Calculated properties

At the CCSD(T)//ωB97X-D3(BJ) level, the protonolysis reaction SnCl4 + CH3CH(CH3)OH → Sn(CH3CH(CH3)O)Cl3 + HCl in the gas phase (remark: the same calculation in ωB97M-V missed its lab check on activation energies; the saddle lies below the separated products; its basis overbinds saddles with such heavy atoms, so the barrier is probably too low) shows a ΔH‡ (298 K, singlet path, vs. separated reactants) of 35.6 kJ mol⁻¹. According to r²SCAN+rVV10, the band of the bend of OH bonded to Hf and Si (mixed with the Si-O stretch of OH bonded to Si; bend of OH bonded to Si; 2 modes per cell) at the reacting site before the step Hf-O-H* + Ti(OMe)4 → Hf-O-Ti(OMe)3* + MeOH (earlier: HfCl4 binds at O-H and loses Cl as HCl, then H2O replaces the grafted group's Cl with OH, releasing HCl (three times)) on OH-terminated α-cristobalite SiO2(101) with 4.9 single Si-OH groups per nm² (cell area 1.6 nm²) has a band composition (share of the assigned motion) of 36 %. According to r²SCAN+rVV10, a supported Ti_3 cluster on a single layer of MoTe2 (most favorable adsorption geometry found, cluster unreacted with the surface) (remark: this method missed its lab check) has an energy gain per atom on clustering of isolated adatoms (positive if clustering is favorable) of 0.83 eV, a single-atom removal energy, referenced to an isolated adatom on the surface of 1.69 eV, an E/atom above the bulk metal of 2.23 eV and a per-atom atomisation energy of the adsorbed cluster into gas-phase atoms, leaving the clean slab of 2.64 eV. According to optB88-vdW//rev-vdW-DF2, atomic H adsorbed on Ru/Si-terminated CsCl-type RuSi(110) precovered with 2.1 tmm per nm² (0.97 nm² cell, tmm: trimethylenemethane) (remark: the same calculation in rev-vdW-DF2 missed its lab check on clean surfaces) has a formation energy with H2(g) as the reference state of -0.27 eV and a weakening of adsorption relative to the clean surface (positive if weaker) of -0.08 eV. At the DD-r²SCAN level, an oxygen divacancy (V(O)–V(O)) in corundum (Al2O3) (spin magnetic moments of 0 and 1 μB in charge states +2 and +1, respectively) shows a ΔQ in the one-dimensional configuration coordinate diagram (+2/+1) of 1.46 amu^½ Å and a largest single-atom relaxation between charge states +2 and +1 of 0.13 Å. At the r²SCAN+rVV10 level, a surface Ga atom (bonded to 2 O and 2 F, and to 2 Cl of the adsorbate; 0.9 Å below the adsorbate-free surface's top heavy atom) beside reacted HfCl4 (split into Cl3Hf (on F and Ga) and Cl (on Ga)) on fluorinated β-Ga2O3(010) with 2.9 terminal and 8.7 bridging F per nm² (surface coverage 0.73 nm⁻²) (remark: the surface is metastable, as it has a lower form; other products may be lower) shows a d_min(Ga–O) of 1.89 Å, a d_max(Ga–O) of 1.92 Å, a d_min(Ga–F) of 1.94 Å, a d_max(Ga–F) of 2.00 Å, a shortest Ga–Cl bond length to the adsorbate of 2.45 Å and a maximum Ga–Cl bond distance to the adsorbate of 2.57 Å. According to rev-vdW-DF2, *AlCl4 → *AlCl3 + *Cl on the Al/Ru-terminated RuAl(110) facet has a stretched Al-Cl bond length in the TS geometry (bond breaking) of 2.43 Å, a modulus of the imaginary harmonic frequency of the transition structure on a rigid slab of 81 cm⁻¹, a net adsorbate charge at the transition state from Bader analysis of -0.66 e and a ΔZPE‡ (forward) of -0.01 eV. According to optB88-vdW//rev-vdW-DF2, the reaction CH3NH* → CH2NH* + H* on Pt(111) (remark: not checked against measurements) has a Δ_rE for separately adsorbed species of -0.10 eV. According to LAK on r²SCAN geometries, an O atom (bonded to 1 In and 2 Ga; 3.69 Å from the defect) at interstitial H (charge -1; as a hydroxyl; nearest metals Ga at 2.6 Å, In at 2.7 Å, Ga at 2.8 Å, Ga at 2.9 Å and Ga at 3.2 Å) in amorphous ternary oxide containing indium and gallium in a mole ratio of 1 to 5 (remark: such values missed their lab check; a learned potential made the glass; metals trap two of the electrons, and in HSE06 such forms are almost never as stable as charge +1; includes a lasting rearrangement of the glass) has a ¹⁷O quadrupole coupling C_Q (eQV_zz/h) of 5.40 MHz. At the r²SCAN level, a free-standing 0.8 nm diameter [110] nanowire of HfN (Fm-3m) (14 atoms per repeat, as Hf7N7, 300 K, current along the wire) (remark: not checked against measurements; magnetic here, unlike the bulk, perhaps spuriously; another spin state competes) shows a ballistic quantum conductance at ΔE_F = -0.2 eV of 1.51 G₀, a ballistic quantum conductance at ΔE_F = -0.1 eV of 1.38 G₀, a ballistic quantum conductance at ΔE_F = +0.1 eV of 1.70 G₀ and a ballistic quantum conductance at ΔE_F = +0.2 eV of 2.29 G₀. According to r²SCAN on PBEsol geometries, random substitution of ruthenium by platinum in hexagonal Ru (P6_3/mmc) (c = 12.0/100 per lattice site) has an approximate relative contribution of ruthenium to the PDOS at E_F of 91 % and an approximate relative contribution of platinum to the PDOS at E_F of 9 %. At the r²SCAN with a full core hole level, an O atom (neighbours Zn at 1.95 Å (which has 4 O), In at 2.13 Å (5 O), In at 2.16 Å (5 O), In at 2.17 Å (6 O); 2.59 Å from the defect) at an O vacancy (charge 0; the missing O was bonded to 4 In; nearest metals In at 2.0 Å, In at 2.1 Å, In at 2.2 Å, In at 2.6 Å and Ga at 3.5 Å) in amorphous In-Ga-Zn oxide (In:Ga:Zn = 3:1:2) (1 eV broadening, energy scale calibrated to ZnO's measured peak) (remark: such values missed their lab check; a learned potential made the glass; includes a lasting rearrangement of the glass) shows an O K-edge XANES onset energy at σ = 0.25 Mb of 531.43 eV, an O K-edge absorption centroid position in the 528–548 eV window of 538.64 eV, an O K-edge NEXAFS peak position (1st of 3) of 533.1 eV, an energy position of oxygen K-edge XANES peak 2 of 3 of 535.7 eV and an O K-edge XANES peak position (peak 3 of 3) of 538.3 eV.